First-principles data

gamma-SeO$_{2}$ by HSE06+D3(BJ) (remark: without LO-TO splitting) => highest zone-center phonon frequency 969 cm-1
CsMgRhCl$_{6}$ (#149) by PET-OMAD-S (machine-learned potential) (remark: without LO-TO splitting) => highest zone-center phonon frequency 330 cm-1
ZnCrF6 (R-3), +2.4% uniaxial strain along [0001], other dimensions held by DFT (r2SCAN) (remark: without LO-TO splitting) => highest zone-center phonon frequency 638 cm-1
In2Ga2Sb3As (P3m1) by DFT-PBEsol (remark: without LO-TO splitting) => highest zone-center phonon frequency 213 cm-1